First-principles data

Within DFT-PBEsol, CaCu2SiS2Se2 in Fmm2 (remark: doubtful: it relaxed to a cell whose proportions differ from the given one's by over 8%) is found to have a calculated VBM–CBM gap of 1.23 eV.
Within DFT-PBEsol, B4P2AsSb in P3m1, #156 is found to have a calculated VBM–CBM gap of 0.17 eV.
Within HISS, InRh2NiC in P4/mmm, #123 is found to have a calculated VBM–CBM gap of 0.00 eV.
Within DFT-HSE06, In4GaP3Sb2 in R3m (at 4 GPa) is found to have a calculated VBM–CBM gap of 0.00 eV.
AgAu2TeSe3Br in Cm, #8 was studied in DFT-HSE06 (remark: doubtful: it relaxed to a cell whose proportions differ from the given one's by over 8%), where its calculated VBM–CBM gap equals 1.73 eV.
NbTiB4 in P6/mmm, #191 (at the lattice parameters of ZrTiB4) was studied in DFT-HSE06, where its calculated VBM–CBM gap equals 0.00 eV.
Within HISS, KAu2 in Imma, #74 is found to have a calculated VBM–CBM gap of 0.00 eV.
Within r²SCAN0, BeMg3Te4 in P-43m, #215 is found to have a calculated VBM–CBM gap of 4.19 eV.